Simulation summary

| formula | system | method | remark | result |
|---|---|---|---|---|
| the reaction Ni(EtCp)2* → Ni(cyclo[C(CHCH3)CHCHCHCH])(EtCp)* + H* on Ni/Si-terminated NiSi(111) precovered with 2.6 Si per nm² | 1.54 nm² cell | harmonic transition-state theory on r2SCAN+rVV10//rev-vdW-DF2 | the same calculation in rev-vdW-DF2 missed its lab check on clean surfaces' barriers; may be too fast, as any rise to the separated fragments isn't counted | log10 of the forward rate constant in s⁻¹ (200 °C) 3.0; log10 of the forward rate constant in s⁻¹ (300 °C) 4.9; log10 of the forward rate constant in s⁻¹ (400 °C) 6.2; log10 of the reaction probability per collision from the gas (300 °C) -0.9 |
| wurtzite zinc monoxide | V$_{\mathrm{Zn}}$-Ag$_{\mathrm{Zn}}$ complex, net magnetization 1 μB (q = 0), 0 μB (q = -1) | r2SCAN meta-GGA | depends on the cell's size; this method missed its lab check | transition level above valence band (0/-1) 0.14 eV; transition level below conduction band (0/-1) 1.12 eV |
| Ge(100)-(2×1) with singly Cl-capped dimer atoms and 3.1 O/nm² adsorbed | reaction O(g) → O(surface), lateral cell area of 1.28 nm² | rev-vdW-DF2//r2SCAN+rVV10 | r2SCAN+rVV10 missed its lab check on metals; a rebuilt layer, which a real surface needn't reach | mean reaction energy (from zero up to this coverage) -5.37 eV |
| decomposition of surface-bound HCHO to surface-bound HCO and H on Ir(111) with 2.9 coadsorbed CH$_{2}$CHCH$_{2}$ per nm² | simulation cell of 1.03 nm² in the surface plane | harmonic transition-state theory on optB88-vdW//rev-vdW-DF2 | the same calculation in rev-vdW-DF2 missed its lab check on clean surfaces' barriers; any barrier to entering the layer is left out; the saddle is mainly another motion than the bond's breaking | log10 of the reaction probability per collision from the gas (300 °C, if the layer doesn't block it) 0.0 |